First-principles data

| Compound | Case | Functional | Remark | Ir 4f7/2 BE (vs. EF, one-point calibration to experiment) [eV] | Ir 4f7/2 CLS relative to the substrate component [eV] |
|---|---|---|---|---|---|
| clean Ir(111) surface | surface Ir atom (bonded to 9 Ir, and to Cl of the adsorbate; level with the adsorbate-free surface's top heavy atom; one of 6 alike) beside reacted SOCl2 (split into OS (on Ir) and 2 × Cl (on Ir)), coverage 0.98 per nm² | RPBE ΔSCF on r²SCAN+rVV10 geometries | other products may be lower | 60.44 | -0.37 |